Within GGA-PBEsol, Tl2CoGeO6 in #146 is found to have an electronic DOS in a window of about ±0.4 eV centered on the Fermi energy of 0.351 states/eV per atom, a spin polarization around the Fermi energy of -84.21 % and a maximum site-projected spin moment of 2.576 μB.

Within HSE06 hybrid DFT, Fe substituting for Ga in Ni2GaGeO6 in R3 (1 in 4) (remark: doubtful: the cells may be in different spin or electronic states, so their differences needn't come from the stated change) is found to have an electronic DOS in a window of about ±0.4 eV centered on the Fermi energy of 0.078 states/eV per atom and a maximum site-projected spin moment of 4.128 μB.

Within r2SCAN+D3(BJ)-ATM, the neutral carbon interstitial in InPtTi6 in #200 (simulation box of 32 atoms) is found to have an electronic DOS in a window of about ±0.4 eV centered on the Fermi energy of 1.022 states/eV per atom.

Within HISS, Cu4PtLa in #216 is found to have an electronic DOS in a window of about ±0.4 eV centered on the Fermi energy of 0.384 states/eV per atom.

Within MS-B86bl, a neutral Si vacancy in Ti6Ge2Si in P31m (54-atom cell) is found to have an electronic DOS in a window of about ±0.4 eV centered on the Fermi energy of 0.724 states/eV per atom.

Sn6Cu3AuCo2 in #149 was studied in AM05, where its electronic DOS in a window of about ±0.4 eV centered on the Fermi energy equals 0.568 states/eV per atom.

Within r2SCAN+D3(BJ)+SOC, neutral interstitial carbon in Si3C2Ge in #115 (simulation box of 48 atoms) is found to have an electronic DOS in a window of about ±0.4 eV centered on the Fermi energy of 0.158 states/eV per atom.

Within optB88-vdW, a phosphorus-on-nitrogen substitution (site 5 of 5) in Zr2Hf6CN7 in #47 (1 of 14 replaced) is found to have an electronic DOS in a window of about ±0.4 eV centered on the Fermi energy of 0.293 states/eV per atom.

Sc substituting for Ta (3-fold site) in Ta3AlC2 in P63/mmc (1 in 24) was studied in HSE06 hybrid DFT, where its electronic DOS in a window of about ±0.4 eV centered on the Fermi energy equals 0.199 states/eV per atom.

A neutral Al-on-Ni antisite (next to 8 Al) in IrNi3CuAl5 in P4mm (40-atom cell) was studied in HSE12s, where its electronic DOS in a window of about ±0.4 eV centered on the Fermi energy equals 0.196 states/eV per atom.

A neutral lanthanum-site vacancy in Ni4La2MgGe3 in #115 (simulation box of 30 atoms) was studied in DFT-LDA, where its electronic DOS in a window of about ±0.4 eV centered on the Fermi energy equals 0.712 states/eV per atom.

wolframite-type iron(II) molybdate was studied in r2SCAN meta-GGA, where its electronic DOS in a window of about ±0.4 eV centered on the Fermi energy equals 0.423 states/eV per atom, its spin polarization around the Fermi energy equals -99.62 % and its maximum site-projected spin moment equals 3.748 μB.

Within optB86b-vdW, a neutral boron-site vacancy (next to 2 N) in B3NPAs in #8 (simulation box of 24 atoms) is found to have an electronic DOS in a window of about ±0.4 eV centered on the Fermi energy of 0.189 states/eV per atom.

Within MS0, a neutral ruthenium-site vacancy in Al3CoRu2 in #123 (simulation box of 24 atoms) is found to have an electronic DOS in a window of about ±0.4 eV centered on the Fermi energy of 0.527 states/eV per atom.

Mg2PtGd5La in #38 was studied in MS-B86bl, where its electronic DOS in a window of about ±0.4 eV centered on the Fermi energy equals 1.096 states/eV per atom, its spin polarization around the Fermi energy equals 0.01 % and its maximum site-projected spin moment equals 7.244 μB.

A zinc-on-silicon substitution in vanadium disilicide in #153 (1 of 18 replaced) was studied in r2SCAN meta-GGA, where its electronic DOS in a window of about ±0.4 eV centered on the Fermi energy equals 0.430 states/eV per atom.